DFT results

- cooperite (platinous sulfide), shear strain of +2.25% between the [110] and [001] directions: HSE06 calculated band gap 1.64 eV; vs measured: unstrained PtS (P42/mmc): band gap = 0.64 eV (thermal gap)
- monoclinic Ga₃Al₂N₄P in Cm, #8, +1% biaxial strain parallel to (010): PBEsol (remark: doubtful: the gap is so narrow that the bands may be crossed or inverted) calculated band gap 0.09 eV
- PbFCl-type lanthanum sulfofluoride: SOGGA calculated band gap 1.20 eV; vs measured: optical gap = 3.0 eV (tetragonal, PbFCl type, diffuse reflectance)
- cubic ZrFe₄Au in F-43m, #216: PBEsol+DMFT calculated band gap 0.00 eV
- cubic HfAuZn₂ in F-43m, #216: WC calculated band gap 0.00 eV
- tetragonal K₂MgGeTe₄ in I-42m, #121: r²SCAN calculated band gap 1.02 eV
- tetragonal Cd₂SSe in I4₁/amd, #141, +0.75% biaxial strain parallel to (001): PBEsol calculated band gap 0.00 eV
- Nb3Rh2Pt in P4/mmm: LDA calculated band gap 0.00 eV